Simulation summary

## a-Si3N4 with an areal density of 4.3 per nm² for NH2 and 4.3 per nm² for NH, reaction Mo(CO)6 → MoC6O6(NH2)* (in which the surface's Si-N bond parts, with what it took from the surface in brackets) at a full inhibitor layer of HCOOH (bound by HCOOH + NH2* → CHO2* + NH3; 4.3 per nm²), cell footprint 1.16 nm², gas pressure set to 10 Pa
transition-state theory on ωB97M-V//r2SCAN+rVV10 results
remark: not checked against measurements; its edge-sharing tetrahedra may be unusually reactive; one patch of a glass that a learned potential made; the slab has a lower form; with estimated vibrations
log10 of net reaction events per site per second at 150 °C, disregarding competing reactions: -14.5
log10 of net reaction events per site per second at 250 °C, disregarding competing reactions: -12.1
log10 of net reaction events per site per second at 350 °C, disregarding competing reactions: -10.5

## O vacancy holding two H in amorphous In-Ga oxide (In:Ga = 1:1)
r²SCAN results
remark: a learned potential made the glass; not checked against measurements; the RPA puts such levels lower in energy
std. dev. of the charge-state transition level ε(+2/0) over sites: 0.20 eV
σ of ε(+2/0) over sites, after any downhill hop at each charge: 0.25 eV

## surface decomposition of SiI2* to SiI* + I* on the Si termination of tetragonal-phase WSi2(112)
optB88-vdW//rev-vdW-DF2 results
remark: the same calculation in rev-vdW-DF2 missed its lab check; a pose with a barely broken bond is lower; the saddle is mainly another motion than the bond's breaking
reaction barrier measured from the adsorbed reactant: 0.07 eV

## m-phase HfO2 with P21/c symmetry, coherent with the (011) plane of the polar phase at -1% biaxial strain, in its own most stable orientation
r²SCAN results
remark: not checked against measurements
relative energy with respect to the ferroelectric Pca2_1 film: -4.7 meV per formula unit